Computed values

F6RbScZn in Pmma, No. 51
functional: r2SCAN meta-GGA
crystallographic density D_x: 3.80 g/cm^3
formation energy ΔE_cp relative to the most competing phases: 28 meV atom⁻¹
atomisation energy per atom: 4.72 eV per atom